First-principles data

- GaAs, Cu–Sn defect pair (Cu_Ga–Sn_Ga), charge -1, atom: As with 1 Cu at 2.35 Å, 2 Ga at 2.44 Å and 1 Sn at 2.58 Å, 2.3 Å from the defect: r2SCAN ΔSCF (remark: such values missed their lab check; one k-point can split like atoms by about 0.3 eV) ΔEB(As 3d) relative to the perfect crystal -0.37 eV, initial-state component of the arsenic 3d XPS chemical shift, referenced to the defect-free host -0.34 eV, core-hole screening component of the arsenic 3d XPS chemical shift vs. the defect-free crystal -0.03 eV